According to evGW0@r²SCAN, GeCl3 (R-3) (at 3 GPa) has a calculated band gap of 6.77 eV.

At the DFT-HSE06 level, intermetallic Pd₁₀Au₂In₃Bi (Pmmm) shows a calculated band gap of 0.00 eV.